compound, system, method, remark, relative energy ΔE referenced to 0.875 perovskite SrTiO₃ and 0.125 perovskite SrSnO₃ [meV per formula unit]
"SrTiO₃ (perovskite, 8 f.u. cell, 1 Sn in place of Ti)", at zero stress, HSE06 on r²SCAN+rVV10 geometries, not checked against measurements, 22.3